The reaction Zr(acnac)2* + F* + Hacnac(g) → Zr(acnac)3* + HF(g) (acnac = 4-iminopent-2-en-2-olate) at a top Zr atom (originally bonded to 6 F; already out on the surface, 6.4 Å from its lattice site) on fluorinated monoclinic ZrO2(-111), with 18.0 F per nm² (in a rebuilt form of the surface, 1.33 nm² cell) was studied in r²SCAN+rVV10 (remark: not checked against measurements; crowded by its periodic images; includes a rearrangement of the surface; the last uptake includes an O atom's return to its site; the surface has many rebuilt forms, and lower ones may exist; the surface is metastable, as it has a lower form), where its reaction energy of the ligand's uptake equals 0.63 eV.

Within ωB97M-V//r²SCAN+rVV10, the reaction Li* + F* + iPrOH(g) → Li(OiPr)* + HF(g) at a top Li atom (originally bonded to 5 F) on LiF(100) (1.18 nm² cell) (remark: not checked against measurements) is found to have a reaction energy of the ligand's uptake of 0.98 eV.

Within HSE06-D3(BJ)//r²SCAN+rVV10, the reaction BaI* + F* + HI(g) → BaI2* + HF(g) at a top Ba atom (originally bonded to 7 F) on BaF2(111) (1.48 nm² cell) (remark: not checked against measurements; a state may be metastable) is found to have a reaction energy of the ligand's uptake of -0.46 eV.

Within rev-vdW-DF2//r²SCAN+rVV10, the reaction Hf* + F* + HNMe2(g) → Hf(NMe2)* + HF(g) at the added Hf atom (originally bonded to 6 F) on HfF4(100) with one added HfF4 unit (1.52 nm² cell) (remark: not checked against measurements) is found to have a reaction energy of the ligand's uptake of 0.76 eV.

Within ωB97M-V//r²SCAN+rVV10, the reaction Zr(hfac)3* + F* + Hhfac(g) → Zr(hfac)4* + HF(g) at a top Zr atom (originally bonded to 6 F) on amorphous ZrF4 (1.39 nm² cell) (remark: not checked against measurements; a state may be metastable; crowded by its periodic images; one site of one small amorphous model) is found to have a reaction energy of the ligand's uptake of 1.03 eV.

The reaction Al(NMe2)* + F* + HNMe2(g) → Al(NMe2)2* + HF(g) at a top Al atom (originally bonded to 5 F) on α-AlF3(11-20) (1.39 nm² cell) was studied in RPBE//r²SCAN+rVV10 (remark: not checked against measurements; a state may be metastable), where its reaction energy of the ligand's uptake equals 1.69 eV.

The reaction NiBr* + Cl* + HBr(g) → NiBr2* + HCl(g) at the added Ni atom (originally bonded to 4 Cl) on NiCl2(10-14) surface with one added formula unit of NiCl2 (1.44 nm² cell) was studied in HSE06-D3(BJ)//r²SCAN+rVV10 (remark: not checked against measurements), where its reaction energy of the ligand's uptake equals -0.16 eV.

Within r²SCAN+rVV10, the reaction Mg(OH)* + Cl* + H2O(g) → Mg(OH)2* + HCl(g) at a top Mg atom (originally bonded to 5 Cl) on MgCl2(10-14) (1.56 nm² cell) (remark: not checked against measurements) is found to have a reaction energy of the ligand's uptake of 0.16 eV.